DFT results

1. MgAgZnAl2 [I4mm]: r2SCAN (remark: elastically unstable) density ρ 4.60 g/cm^3
2. RbCoIrS₃ [P2₁/m]: r2SCAN 4p-projected electron count per Rb site in the occupied bands 6.0, centroid of the occupied Rb 4p PDOS (E_VBM = 0) -11.64 eV, 3d-projected electron count per Co site in the occupied bands 7.6, centroid of the occupied Co 3d PDOS (E_VBM = 0) -2.71 eV, 5d-projected electron count per Ir site in the occupied bands 7.6, centroid of the occupied Ir 5d PDOS (E_VBM = 0) -3.07 eV
3. LaYMgZn [P4mm]: r2SCAN ρλ along the worst axis 25.5 ×10⁻¹⁶ Ω m², degree of transport spin polarisation -21 %
4. CsAgCu₂S₂ [C2/m]: r2SCAN+rVV10 valence-band separation E_v1 − E_v2 0.06 eV
5. Fe₃Zn [P2/m]: r2SCAN μ_0M_s 1.85 T, spin polarization at the Fermi level -38 %
6. MgTi₄O₈ [F-43m]: HSE06 max abs(m) in Ti atomic spheres 0.57 Bohr magnetons
7. La₂NiGaSe₅ [Cmc2₁]: r2SCAN energy above the ground-state hull 90 meV/atom, cohesion energy 4.57 eV per atom, density ρ 5.97 g/cm^3
8. ReB2-type WB₂: r2SCAN (remark: metallic, and in good metals electrons carry most of the heat) ratio of bulk modulus to shear modulus 1.18, longitudinal sound velocity v_L 7.60 km/s, shear sound velocity 4.80 km/s, average sound velocity 5.28 km/s, characteristic Debye temperature Θ 742 K, κ_min 2.1 W/mK